Computed values

compound & symmetry & functional & result \\
\hline
Ta2Ru2SbAs & Pm, monoclinic & r2SCAN & ΔE_hull 19 meV per atom; cohesive energy per atom 6.13 eV/atom; density ρ 11.42 g/cc; ΔEf with SOC -0.472 eV/atom \\
Mg2Au2Sb & P4/mbm & r2SCAN & Vzz at the Mg nucleus 1.65 ×10²¹ V/m²; asymmetry parameter of the electric field gradient at Mg 0.49; absolute value of the nuclear quadrupole coupling constant of magnesium 7.94 MHz; Mg NQR frequency ν_NQR (highest line) 2.29 MHz \\
Nb3FeRu2 & Cmmm & r2SCAN & Vzz at the Fe nucleus 1.23 ×10²¹ V/m²; asymmetry parameter of the electric field gradient at Fe 0.08 \\
Ag2ZnInS4 & I-4, tetragonal & r2SCAN & n(Ag 4d) per atom summed over filled states 9.7; barycentre of the filled part of the Ag 4d band referenced to the Fermi energy -3.17 eV; n(Zn 3d) per atom summed over filled states 10; barycentre of the filled part of the Zn 3d band referenced to the Fermi energy -6.37 eV; n(In 5s) per atom summed over filled states 0.9; barycentre of the filled part of the In 5s band referenced to the Fermi energy -6.62 eV \\